Simulation summary

Si transport along the Σ9 (114) symmetric [1-10]-tilt grain boundary in face-centered cubic Rh; DFT (PBEsol) (remark: the same calculation in r2SCAN missed its lab check); segregation energy relative to the most stable site in bulk Rh (negative = favourable) -0.42 eV